Computed values

Within r²SCAN+D4+SOC, Cu2Te [Cmcm] (+2% biaxial strain in the (010) plane, other dimensions held) is found to have a density of states within about 0.2 eV of the Fermi level of 0.414 states/eV per atom, an energy relative to the unstrained cell of 2.982 meV/atom and a mean in-plane stress, positive in tension of 1.155 GPa.

PtCuAl₃ [Imm2, no. 44] was studied in WC, where its density of states within about 0.2 eV of the Fermi level equals 0.248 states/eV per atom.

Within LDA, ZrAgGe2 [P4/nmm] (on the lattice of ZrCuGe2) (remark: doubtful) is found to have a density of states within about 0.2 eV of the Fermi level of 0.387 states/eV per atom.

CeCoSb₂ [P4/nmm, no. 129] was studied in MS1, where its density of states within about 0.2 eV of the Fermi level equals 1.050 states/eV per atom, its spin polarisation near the Fermi level equals 27.29 % and its largest spin moment on one atom equals 1.238 μB.

Within PBEsol, RuZn₂Cu₄ [R3m, no. 160] is found to have a density of states within about 0.2 eV of the Fermi level of 0.507 states/eV per atom.

SrAg₆As₂ [P4/mmm, no. 123] (external pressure of 3 GPa) was studied in rSCAN, where its density of states within about 0.2 eV of the Fermi level equals 0.319 states/eV per atom.

Sc4RuPd2Zn [R-3m] was studied in r²SCAN, where its density of states within about 0.2 eV of the Fermi level equals 0.532 states/eV per atom, its shear modulus (Hill average) equals 47.94 GPa, its Young's modulus (Hill average) equals 126.2 GPa, its elastic constant C11 equals 178.5 GPa, its elastic constant C12 equals 88.31 GPa and its elastic constant C13 equals 79.97 GPa.

Within optB88-vdW, Fe₅CoNi [Cm, no. 8] is found to have a density of states within about 0.2 eV of the Fermi level of 0.858 states/eV per atom, a spin polarisation near the Fermi level of -61.14 % and a largest spin moment on one atom of 2.662 μB.

Within r²SCAN, Mo₂IrAg₂Pt₃ [Pmm2, no. 25] is found to have a density of states within about 0.2 eV of the Fermi level of 0.898 states/eV per atom.

Within rev-vdW-DF2, Cu₂MoI₆ [R3̄, no. 148] is found to have a density of states within about 0.2 eV of the Fermi level of 0.551 states/eV per atom, a spin polarisation near the Fermi level of 91.79 % and a largest spin moment on one atom of 1.765 μB.

Within MS0, Sc₃CoAg₂ [P4/mmm, no. 123] is found to have a density of states within about 0.2 eV of the Fermi level of 0.580 states/eV per atom, a spin polarisation near the Fermi level of 13.47 % and a largest spin moment on one atom of 1.327 μB.

CsTcBr₆ [R3̄m, no. 166] (constrained to the CsTcCl₆ lattice) was studied in r²SCAN, where its density of states within about 0.2 eV of the Fermi level equals 0.864 states/eV per atom.

Within r²SCAN, Zr₅Al₂C₃ [R3̄m, no. 166] is found to have a density of states within about 0.2 eV of the Fermi level of 0.276 states/eV per atom.

Within HSE06, Hf2Ti2N [Cmmm] is found to have a density of states within about 0.2 eV of the Fermi level of 0.346 states/eV per atom.

Within AM05, V₃Nb₂Al [P4/mmm, no. 123] is found to have a density of states within about 0.2 eV of the Fermi level of 0.956 states/eV per atom.

CaCoCuSi₂ [I4̄m2, no. 119] was studied in PBEsol, where its density of states within about 0.2 eV of the Fermi level equals 0.646 states/eV per atom, its shear modulus (Hill average) equals 58.73 GPa, its Young's modulus (Hill average) equals 150.2 GPa, its elastic constant C11 equals 193.1 GPa, its elastic constant C12 equals 54.22 GPa and its elastic constant C13 equals 85.85 GPa.

Ba₂RhZnSe₆ [Fm3̄m, no. 225] was studied in r²SCAN (remark: doubtful), where its density of states within about 0.2 eV of the Fermi level equals 0.792 states/eV per atom.

Cu₂In₃Si₂ [C2/m, no. 12] was studied in r²SCAN (remark: doubtful), where its density of states within about 0.2 eV of the Fermi level equals 0.318 states/eV per atom.

VRu₇ [Fm3̄m, no. 225] was studied in r²SCAN (remark: doubtful), where its density of states within about 0.2 eV of the Fermi level equals 0.955 states/eV per atom.

Within r²SCAN+rVV10, MnCoLiAu6 [Cm] is found to have a density of states within about 0.2 eV of the Fermi level of 0.330 states/eV per atom, a spin polarisation near the Fermi level of -21.95 % and a largest spin moment on one atom of 4.351 μB.

Within r²SCAN, ErCoC [P4₂/mmc, no. 131] (uniaxial strain ∥ [100]: +1.6%) (remark: doubtful: the cells may be in different spin or electronic states, so their differences needn't come from the stated change) is found to have a density of states within about 0.2 eV of the Fermi level of 0.582 states/eV per atom, a spin polarisation near the Fermi level of -41.74 %, a largest spin moment on one atom of 2.919 μB, an energy relative to the unstrained cell of 15.63 meV/atom and a uniaxial stress, positive in tension of 4.740 GPa.

Ba₂IrO₄ [I4/mmm, no. 139] (ε_biax = +2% in the (001) plane) was studied in HISS+SOC, where its density of states within about 0.2 eV of the Fermi level equals 0.208 states/eV per atom, its energy relative to the unstrained cell equals 11.15 meV/atom and its mean in-plane stress, positive in tension equals 5.542 GPa.

Within mBEEF, Ba2Au4Zn3Ga [P-4m2] (+4.5% biaxial strain in the (001) plane) is found to have a density of states within about 0.2 eV of the Fermi level of 0.337 states/eV per atom.

ScGa₂ [Cmcm, no. 63] was studied in GAM (remark: doubtful: it relaxed to a cell whose proportions differ from the given one's by over 8%), where its density of states within about 0.2 eV of the Fermi level equals 0.624 states/eV per atom.